First-principles data

Task: estimate the r²SCAN result for a Ga atom (bonded to 4 O; 3.03 Å from the defect) at an O vacancy holding one H (charge -1; as H on metal; the missing O was bonded to 2 In and 2 Zn; nearest metals Zn at 1.7 Å, Zn at 1.9 Å, In at 2.7 Å, In at 2.7 Å and Ga at 3.2 Å) in amorphous InGaZnO₄ cooled from the melt at 270 K/ps (remark: not checked against measurements; a learned potential made the glass; metals trap two of the electrons, and in HSE06 such forms are almost never as stable as charge +1; includes a lasting rearrangement of the glass; without the cell's charged background, about 0.2 eV higher per unit of positive charge; with the core hole its sign may differ).
Answer: initial-state gallium 1s core-electron binding energy minus its mean value in the film without defects 0.45 eV and initial-state Ga 1s core-level shift (CLS) from the same atom's binding energy in the pristine structure 0.47 eV

Task: estimate the r²SCAN result for a Ga atom (bonded to 5 O; 3.87 Å from the defect) at an O vacancy holding one H (charge -1; as H on metal; the missing O was bonded to 3 Ga; nearest metals Ga at 1.8 Å, Ga at 1.9 Å, Ga at 2.4 Å, Ga at 3.3 Å and Ga at 3.6 Å) in amorphous Ga2O3 (remark: not checked against measurements; a learned potential made the glass; metals trap two of the electrons, and in HSE06 such forms are almost never as stable as charge +1; without the cell's charged background, about 0.2 eV higher per unit of positive charge; with the core hole its sign may differ).
Answer: initial-state gallium 1s core-electron binding energy minus its mean value in the film without defects 0.02 eV and initial-state Ga 1s core-level shift (CLS) from the same atom's binding energy in the pristine structure 0.28 eV